Calculated properties

At the r2SCAN level, O on As's site next to Si on Al's site in zinc-blende AlAs (space group F-43m) (charge 0) (remark: such values missed their lab check; one k-point can split like atoms by about 0.3 eV) shows an initial-state As 3d binding-energy shift from the perfect crystal (mean over 3 atoms 3.4 Å from the defect's centre) of 0.15 eV, an initial-state As 3d binding-energy shift from the perfect crystal (mean over 6 atoms 3.9 Å from the defect's centre) of 0.09 eV and an initial-state As 3d binding-energy shift from the perfect crystal (mean over 3 atoms 4.6 Å from the defect's centre) of -0.05 eV.

At the r2SCAN level, substitutional Bi on the Ga site (Bi(Ga)) in cubic GaAs (in the q = +2 charge state) (remark: such values missed their lab check; one k-point can split like atoms by about 0.3 eV) shows an initial-state As 3d binding-energy shift from the perfect crystal (mean over 4 atoms 2.7 Å from the defect's centre) of 1.06 eV.

At the r2SCAN level, substitutional Be on the B site complexed with substitutional Si on the As site (Be(B)–Si(As)) in cubic BAs (space group #216) (in the q = 0 charge state) (remark: such values missed their lab check; one k-point can split like atoms by about 0.3 eV) shows an initial-state As 3d binding-energy shift from the perfect crystal (one atom 2.7 Å from the defect's centre, the lower in value of 2 sorts there) of -0.64 eV, an initial-state As 3d binding-energy shift from the perfect crystal (mean over 2 atoms 2.7 Å from the defect's centre, the higher in value of 2 sorts there) of -0.57 eV, an initial-state As 3d binding-energy shift from the perfect crystal (mean over 2 atoms 3.5 Å from the defect's centre) of -0.12 eV and an initial-state As 3d binding-energy shift from the perfect crystal (mean over 3 atoms 4.2 Å from the defect's centre) of 0.06 eV.